DFT results

GeAs2-type P2Si was studied in r²SCAN, where its ρ equals 2.26 g cm⁻³, its formation energy with respect to competing phases equals -37 meV atom⁻¹ and its cohesive energy per atom equals 3.97 eV/atom. Within r²SCAN+rVV10, Cl4ORe [No. 79] is found to have a ρ of 4.11 g cm⁻³, a formation energy with respect to competing phases of -34 meV atom⁻¹ and a cohesive energy per atom of 3.75 eV/atom. In the lab, Cl4ORe (phase not stated) shows a density of 3.76 g/cm³.